Calculated properties

formula & space group & system & functional & remark & result \\
\hline
tetragonal Ag1 In1 Ir1 Mg1 & P-42m & - & SCAN+rVV10 & doubtful: it includes the strain energy of another functional's geometry & enthalpy of formation -0.23 eV per atom \\
monoclinic C4 Cl2 F6 Te1 & C2/c & - & rVV10 & - & enthalpy of formation -0.87 eV per atom \\
orthorhombic As1 Cu3 S2 Se2 & Fmm2 & +0.8% biaxial strain in the (100) plane & r²SCAN & - & electronic density of states near the Fermi level (within about 0.2 eV) 0.183 states/eV per atom; elastic strain energy 0.990 meV/atom; ⟨σ∥⟩ (tension positive) 1.103 GPa \\
monoclinic Cr1 I6 Mn2 & C2/m & - & HSE06 & - & maximum site-projected spin moment 4.626 μB \\